Calculated properties

## TaSiC2 (space group P3m1), As substituting for C (site 1 of 6), 1 in 24
AM05 results
remark: doubtful: it includes the strain energy of another functional's geometry
energy of substitution: 1.4 eV

## TiVO4 (space group I-4m2), (100) face, 3.8 Å thick layer
DFT-PBE results
surface energy per unit area: 0.4 J/m2

## GeSi5C5Sn (space group P3m1), point defect V_Si^{×} (site 3 of 5), 36-atom simulation cell
DFT-PBEsol results
electronic density of states near the Fermi level (within about 0.4 eV): 0.164 states/eV per atom

## RuRhCoAl3 (space group Amm2), (010) surface, 8.3 Å film
DFT-PBEsol results
work function φ: 4.9 eV

## HfB2, film with its surfaces parallel to the (11-20) planes, thickness of about 8 Å, with substitution of the outermost Hf by Lu
WC results
work function φ: 3.3 eV

## ordered Zr0.5Ti0.5O2 (space group I-4m2), (100) face, 3.9 Å thick layer
DFT-PBE results
ionization potential: 7.2 eV

## ZrWS2 (space group Pmm2)
PET-OMat-S (machine-learned potential) results
G_H: 72.14 GPa
Young's modulus (Voigt–Reuss–Hill average): 188.2 GPa
Poisson's ratio (Hill): 0.305

## CaNiZnP2 (space group I-4m2), point defect Pt_Ni, 1/5 substitution
DFT (r2SCAN) results
electronic density of states near the Fermi level (within about 0.4 eV): 0.361 states/eV per atom

## LaAlGe, film with its surfaces parallel to the (110) planes, ~8 Å thick
DFT (r2SCAN) results
work function φ: 3.6 eV

## MgAl4 (space group P-1), (010) face, 9.4 Å thick layer
DFT-PBEsol results
surface energy per unit area: 1.0 J/m2

## RhCd2 (space group P4/mmm), at a (001) biaxial strain of -0.8%
DFT-PBEsol results
electronic density of states near the Fermi level (within about 0.4 eV): 0.381 states/eV per atom

## ScGaGeSiO7 (space group P1)
rSCAN results
remark: doubtful: it includes the strain energy of another functional's geometry
mixing energy relative to Sc2GeSiO7 and Ga2GeSiO7 in the Cm structure: 4.710 meV/atom

## TiMoS4 (space group Cm)
r2SCAN+rVV10 results
remark: doubtful: it includes the strain energy of another functional's geometry
enthalpy of formation: -1.1 eV/atom

## 1T-NiTe2 (space group P-3m1), neutral Ni interstitial, 27-atom cell
DFT-PBEsol results
electronic density of states near the Fermi level (within about 0.4 eV): 0.560 states/eV per atom

## Mg7La (space group P4/mmm), point defect V_Mg^{×} (site 3 of 4), (001)-oriented, in-plane biaxial strain of +2%, supercell size 64 atoms
DFT (r2SCAN) results
electronic density of states near the Fermi level (within about 0.4 eV): 0.494 states/eV per atom

## FeNiCu (space group P3m1), (11-20) face, 5.0 Å thick layer
SevenNet-l3i5 (machine-learned potential) results
surface energy per unit area: 1.7 J/m2